{"formula": "hexagonal SnZnSeTe", "sg": "#186", "xc": "SCAN", "remark": "doubtful: it includes the strain energy of another functional's geometry", "formation energy per atom [eV atom⁻¹]": -0.36}
{"formula": "PbZnCd2Se2Te2", "sg": "Cm", "xc": "hybrid DFT (HSE06)", "formation energy per atom [eV atom⁻¹]": -0.58}
{"formula": "tetragonal RuAuSn4", "sg": "#123", "xc": "rVV10", "formation energy per atom [eV atom⁻¹]": -0.09}
{"formula": "triclinic KAgCaSeS", "sg": "#2", "xc": "DFT (r2SCAN)", "formation energy per atom [eV atom⁻¹]": -1.32}